Computed values

DFT-PBEsol run on Ag1 Al1 Cu1 Pt1 (F-43m) (remark: doubtful: the cell is unstable against strain in DFT) finished: elastic stiffness c11 = 144.1 GPa, elastic stiffness c12 = 180.2 GPa, elastic stiffness c44 = 57.91 GPa
PET-OMat-S (machine-learned potential) run on Cu2 In1 Li1 Se4 Ti1 (P-42m) finished: elastic stiffness c11 = 53.95 GPa, elastic stiffness c12 = 26.77 GPa, elastic stiffness c13 = 26.00 GPa, elastic stiffness c33 = 48.76 GPa, elastic stiffness c44 = -7.83 GPa
MACE-MPA-0 (machine-learned potential) run on Ge1 Nb2 O8 Zr1 (I-42m) finished: elastic stiffness c11 = 358.4 GPa, elastic stiffness c12 = 176.0 GPa, elastic stiffness c13 = 120.4 GPa, elastic stiffness c33 = 289.4 GPa, elastic stiffness c44 = -1.82 GPa
SevenNet-l3i5 (machine-learned potential) run on Ag1 Lu1 O1 Se1 (P4/nmm) finished: elastic stiffness c11 = 76.95 GPa, elastic stiffness c12 = 135.4 GPa, elastic stiffness c13 = 50.60 GPa, elastic stiffness c33 = 106.6 GPa, elastic stiffness c44 = 12.99 GPa
DFT-r2SCAN run on N2 Se1 Sn2 (P63/mmc) (remark: doubtful: the cell is unstable against strain in DFT) finished: elastic stiffness c11 = 115.9 GPa, elastic stiffness c12 = 189.8 GPa, elastic stiffness c13 = 79.64 GPa, elastic stiffness c33 = 194.2 GPa, elastic stiffness c44 = -60.33 GPa
PET-OMat-S (machine-learned potential) run on Pu2Fe (P-62m) finished: elastic stiffness c11 = 35.28 GPa, elastic stiffness c12 = 42.20 GPa, elastic stiffness c13 = 37.72 GPa, elastic stiffness c33 = 53.62 GPa, elastic stiffness c44 = 5.36 GPa
HISS+SOC run on Hf3 O8 Si1 (I-42m) (remark: doubtful: the cell is unstable against strain in DFT) finished: elastic stiffness c11 = 366.5 GPa, elastic stiffness c12 = 296.6 GPa, elastic stiffness c13 = 142.3 GPa, elastic stiffness c33 = 394.6 GPa, elastic stiffness c44 = -8.11 GPa
PET-OMAD-S (machine-learned potential) run on Ca1 Se3 Te1 Zn3 (R3m) (remark: doubtful: the cell is unstable against strain in DFT) finished: elastic stiffness c11 = 66.76 GPa, elastic stiffness c12 = 41.61 GPa, elastic stiffness c13 = 30.67 GPa, elastic stiffness c33 = 97.21 GPa, elastic stiffness c44 = -42.56 GPa
PET-OMat-S (machine-learned potential) run on Ni2 V1 (I4/mmm) finished: elastic stiffness c11 = 224.3 GPa, elastic stiffness c12 = 225.0 GPa, elastic stiffness c13 = 130.4 GPa, elastic stiffness c33 = 339.3 GPa, elastic stiffness c44 = 91.34 GPa
SevenNet-l3i5 (machine-learned potential) run on TiSi (titanium monosilicide) (Pm-3m) (remark: doubtful: the cell is unstable against strain in DFT) finished: elastic stiffness c11 = 90.60 GPa, elastic stiffness c12 = 124.7 GPa, elastic stiffness c44 = 30.27 GPa
SevenNet-0 (machine-learned potential) run on HfFePb2O6 (Fm-3m) finished: elastic stiffness c11 = 107.0 GPa, elastic stiffness c12 = 114.8 GPa, elastic stiffness c44 = 54.02 GPa
DFT-r2SCAN run on Mn1 Pt2 Sn1 (Fm-3m) (remark: doubtful: the cell is unstable against strain in DFT) finished: elastic stiffness c11 = 155.6 GPa, elastic stiffness c12 = 177.9 GPa, elastic stiffness c44 = 63.11 GPa